compound  case  functional  remark  result
Br-substituted β-Si3N4(10-10) (4.5 N nm⁻² removed from the bare surface, 3 Br added per N removed)  reaction N(surface) + 3/2 Br2(g) → 3 Br(surface) + 1/2 N2(g), surface area of 1.32 nm² per cell  HSE06//r²SCAN+rVV10  not checked against measurements; a rebuilt layer, which a real surface needn't reach  average reaction energy from zero to this coverage -3.97 eV
Ge(100) slab with S surface coverage of 1.6 atoms per square nanometre, built from the bare p(2×2) surface with buckled dimers  reaction S(g) → S(surface), surface area of 1.28 nm² per cell  rev-vdW-DF2//r²SCAN+rVV10  r2SCAN+rVV10 missed its lab check on metals; a rebuilt layer, which a real surface needn't reach  average reaction energy from zero to this coverage -4.20 eV
initially bare wurtzite ZnO(10-10), after adsorbing 8.9 H per nm²  reaction 1/2 H2(g) → H(surface), 1.34 nm² cell  RPBE//r²SCAN+rVV10  not checked against measurements  ΔEr averaged over the coverage interval starting at 6.0 nm⁻² and ending at this coverage -0.16 eV
initially bare hexagonal La2O3(0001), after replacing 5.8 O per nm² by 2 F each  reaction O(surface) + 2 HF(g) → 2 F(surface) + H2O(g), 1.20 nm² cell  rev-vdW-DF2//r²SCAN+rVV10  not checked against measurements; a rebuilt layer, which a real surface needn't reach; the slab may be too thin  average reaction energy from zero to this coverage -3.12 eV; ΔEr averaged over the coverage interval starting at 3.3 nm⁻² and ending at this coverage -3.31 eV